Compound, Symmetry, System, Functional, Remark, Result, observed
NbOF, "P63mc, hexagonal", -, r2SCAN+rVV10, -, atomic volume 12.1 Å³/atom, -
Ta6Mo2FeBe3, P-3m1, (11-20) surface, r²SCAN, -, surface energy 2.62 J/m², -
delafossite CuCoO2, -, -, r2SCAN+U, -, crystal density 6.52 g/cc; energy above the lowest-energy combination of other phases -16 meV per atom, -
In2SeS, R3m, -, HSEsol, -, calculated E_g 1.47 eV, -
SiO2, "Ibam, orthorhombic", -, "at 0 K, the Pockels tensor", -, largest linear electro-optic coefficient at constant strain 0.00 pm/V; maximum clamped EO figure of merit n³r/ε_r (ε_r in the field direction) 0.00 pm/V; clamped Pockels figure of merit n³r maximised over direction 0.0 pm/V, -
CaTaNF4, C2/c, -, r2SCANh, -, atomic volume 15.0 Å³/atom, -
La2AuSi3, "P-6m2, hexagonal", spin-orbit: if heavy, "Eliashberg theory (on r2SCAN's linear response, with PBEsol's spin-orbit correction)", -, "ξ_0 (clean limit, r2SCAN + any SOC correction) 86 nm; relative width of the superconducting gap distribution on the Fermi surface in r2SCAN, with any spin-orbit coupling correction 71 %; λ_ep⟨(ħω)²⟩ in r²SCAN, including any correction for spin–orbit coupling 416 meV²", -
PdF2-type MgF2, -, -, Boltzmann equation in r2SCAN, -, "r2SCAN coherence fraction κ_C/(κ_P + κ_C) at 300 K 9.00 %; lattice thermal conductivity anisotropy ratio κ_max/κ_min at 300 K (BTE, r2SCAN) 1.00; 300 K lattice thermal conductivity (LTC) in the lowest-κ direction from r2SCAN Boltzmann transport calculations 9.76 W m-1 K-1; mean fractional phonon linewidth ⟨Γ/ω⟩ at T = 300 K from r²SCAN 1.7 %; average κ_L at 300 K (BTE, r2SCAN) 9.76 W m-1 K-1", MgF2 (P42/mnm): thermal conductivity = 14.6 W/(m K) (Kodak Irtran 1)
CrHfSbO6, "Pnc2, orthorhombic", -, Boltzmann equation in r2SCAN+U, without scattering by spins, r2SCAN+U Boltzmann-transport phonon thermal conductivity anisotropy factor (highest/lowest direction) at T = 300 K 1.67; lattice thermal conductivity along the least conductive direction at 300 K (r2SCAN+U) 8.70 W m-1 K-1; average lattice thermal conductivity at 300 K from the Boltzmann transport equation with r2SCAN+U 12.00 W m-1 K-1, -
MgPdF6, "P-31c, trigonal", -, "r2SCAN with the gap of HSE06, with independent particles", -, optical constant k of the film at 193 nm 0.85; film refractive index at 193 nm 2.26, -
CoVO4, "P43, tetragonal", -, r2SCAN+U, -, magnetization M 0.00 μB/atom, -
Zn2PI, "I-42d, tetragonal", (102) slab, r2SCAN+rVV10, -, surface energy 0.61 J/m², -
Ag3Au3Ge10P12, "R3m, rhombohedral", (10-10) slab, r2SCAN+rVV10, may be polar, surface energy 1.02 J/m², -
SrThP2, "I41/amd, tetragonal", -, r2SCAN+rVV10, -, static dielectric constant ε_0 33.6, -
YB4, "P4/mbm, tetragonal", (221) slab, r²SCAN, -, surface energy 1.98 J/m², -
K5MnZrNbO5F6, "P4, tetragonal", -, r2SCAN+U+rVV10, -, bulk modulus B_0 86 GPa, -
BiAl2SbP2TeS8, "P1, triclinic", -, r2SCAN+rVV10, -, magnetization M 0.00 μB/atom, -
Zn2NI, "Pbca, orthorhombic", (010) slab, r2SCAN+rVV10, -, surface energy 0.71 J/m², -
Y2RhAg, "Fm-3m, cubic", "wavelength: 633, thickness: 10", "PBEsol, from the optical spectrum", -, Drude plasma energy ħω_p 5.41 eV, -
Ba3Ge, "Cmcm, orthorhombic", (041) slab, r2SCAN+rVV10, -, work function 2.34 eV, -
K2NaTlZn6O8, "P1, triclinic", -, r²SCAN, -, "lattice thermal conductivity along the most conductive direction at 300 K (BTE, r2SCAN) 1.19 W m-1 K-1", -
HfCuSi, Pnma, (112) surface, r²SCAN, -, work function 4.32 eV, -
CaMnB4, Cmmm, -, r2SCAN+DMFT at 600 K with a fixed double counting, -, relative change in resistivity for a tenfold reduction in the assumed scattering rate 23 %; electronic thermal conductivity κ_e in the paramagnetic state at 600 K from DMFT 4.3 W m-1 K-1, -
Pb2WO5, C2/m, -, r2SCAN+U, -, magnetization M 0.00 μB/atom, -